Calculated properties

| Formula | Space group | Theory | E_f [eV atom⁻¹] |
|---|---|---|---|
| PdPt3Hg4 | P4/mmm | PBEsol | -0.1 |
| In2Mo5O10 | P-1 | r2SCAN | -1.8 |
| InAl2P3 | Cmc21 | r2SCAN+rVV10 | -0.6 |
| CsHf4Ta2Te2Se2 | P-4m2 | r2SCAN+rVV10 | -0.9 |
| Er3Ru2Ge2Si | Cmcm | r2SCAN | -0.9 |
| AlSiS | R-3m | HSE06 | -0.7 |
| Sc6Pd7Al16 | R3m | r2SCAN | -0.7 |
| NiAs-type CuSn | P6_3/mmc | r2SCAN | 0.0 |
| YCu2 | P6/mmm | r2SCAN | -0.2 |
| KAl3Ge | P4/nmm | r2SCAN+rVV10 | -0.1 |
| Ta2Te | P4/nmm | r2SCAN | -0.2 |
| Co9Ga8Sb2 | I4/mmm | r2SCAN | -0.1 |